Os/β-Si3N4(0001) (single adatom, clean surface) was studied in r2SCAN+rVV10 (remark: the surface is metastable, as it has a lower form), where its nearest-neighbour distance to N at the saddle point for the most facile hop equals 1.85 Å, its Δz from the clean surface's topmost atom, at the saddle point of the hop with the lowest activation energy equals 1.44 Å, its q_Bader(TS), lowest-barrier hop equals 0.04 e and its adatom local spin magnetic moment, magnitude, by Hirshfeld analysis at the saddle of the minimum-barrier hop equals 1.94 μ_B.